Sc2BiSbSe6 (#8), +3% shear deformation between [001] and [010]; HSE06+D3; mean nearest-neighbor separation: 2.694 Å; shortest Sc–neighbor distance in the first coordination shell: 2.619 Å; d_max from Sc to its first coordination shell: 2.866 Å
Li2SiF6 (#150), lattice fixed to that of Li2GeF6; r2SCAN meta-GGA; mean nearest-neighbor separation: 1.765 Å; mean Si-site bond distance (CN = 6): 1.700 Å
FePd4Zn (#123), +3.6% shear deformation between [110] and [001]; DFT (PBEsol) (remark: not the ground state); mean nearest-neighbor separation: 2.545 Å; shortest Fe–neighbor distance in the first coordination shell: 2.539 Å; d_max from Fe to its first coordination shell: 2.798 Å
HfTiGe (#189), +2% strain along [11-20], no Poisson relaxation; r2SCAN meta-GGA; mean nearest-neighbor separation: 2.686 Å; shortest Ti–neighbor distance in the first coordination shell: 2.562 Å; d_max from Ti to its first coordination shell: 2.734 Å
ordered ScZn2.5Hg0.5 (#38), lattice fixed to that of Sc2Zn5In; r2SCAN meta-GGA; mean nearest-neighbor separation: 2.757 Å; mean Hg-site bond distance (CN = 12): 2.929 Å
Sr3SiO (#74), under biaxial strain of +1% in the (100) plane, other dimensions fixed; HSE06 hybrid DFT; mean nearest-neighbor separation: 2.687 Å; shortest Si–neighbor distance in the first coordination shell: 3.185 Å; d_max from Si to its first coordination shell: 4.032 Å
LaAuSbBi (#25), -3% strain along [001], no Poisson relaxation; r2SCAN meta-GGA; mean nearest-neighbor separation: 3.066 Å; shortest Bi–neighbor distance in the first coordination shell: 2.961 Å; d_max from Bi to its first coordination shell: 3.451 Å
Ni4AgPdSn8 (#12), under biaxial strain of -3% in the (001) plane, other dimensions fixed; r2SCAN meta-GGA; mean nearest-neighbor separation: 2.567 Å; shortest Ag–neighbor distance in the first coordination shell: 2.560 Å; d_max from Ag to its first coordination shell: 2.819 Å
Zr2Ti2CN3 (#160), +2.4% strain along [0001], no Poisson relaxation; r2SCAN meta-GGA; mean nearest-neighbor separation: 2.215 Å; shortest Zr–neighbor distance in the first coordination shell: 2.271 Å; d_max from Zr to its first coordination shell: 2.320 Å
Mo3VS8 (#187), under biaxial strain of +1.5% in the (0001) plane, other dimensions fixed; rev-vdW-DF2; mean nearest-neighbor separation: 2.407 Å; shortest S–neighbor distance in the first coordination shell: 2.367 Å; d_max from S to its first coordination shell: 2.420 Å
W4CuAgGa2 (#6), under biaxial strain of +3% in the (001) plane, other dimensions fixed; r2SCAN meta-GGA; mean nearest-neighbor separation: 2.681 Å; shortest Ga–neighbor distance in the first coordination shell: 2.645 Å; d_max from Ga to its first coordination shell: 3.276 Å
Ba2CdF6 (#139), lattice fixed to that of Ba2MgF6; HSE06 hybrid DFT; mean nearest-neighbor separation: 2.296 Å; mean Cd-site bond distance (CN = 6): 2.084 Å